Simulation summary

crystal, symmetry, case, functional, total boron spin population [electrons], total nitrogen spin population [electrons], total zinc spin population [electrons]
BN, F-43m, "Zn on B's site, charge 0, spin 1/2, about C3v symmetry", hybrid DFT (HSE06), -0.01, 0.92, 0.09